Q: What does DFT (PBE) give for InGaSeTe [Ima2] (+0.75% biaxial strain parallel to (001))?
A: The energy difference ΔE with respect to the unstrained lattice is 0.413 meV per atom and the avg. in-plane stress (+ = tension) is 0.345 GPa.

Q: What does PET-MAD-S 1.6 (machine-learned potential) give for In5GaN6 [P3m1] (uniaxial strain ∥ [0001]: +0.5%)?
A: The energy difference ΔE with respect to the unstrained lattice is 0.242 meV per atom and the uniaxial stress (tension positive) is 1.020 GPa.

Task: estimate the MACE-MPA-0+D3(BJ) (machine-learned potential) result for Cs2HgF4 [I4/mmm] (-1.5% biaxial strain parallel to (001)).
Answer: energy difference ΔE with respect to the unstrained lattice 1.808 meV per atom and avg. in-plane stress (+ = tension) -0.862 GPa

Task: estimate the SevenNet-l3i5 (machine-learned potential) result for perovskite-type Mn4C (-1% biaxial strain parallel to (111)).
Answer: energy difference ΔE with respect to the unstrained lattice 0.938 meV per atom and avg. in-plane stress (+ = tension) -1.438 GPa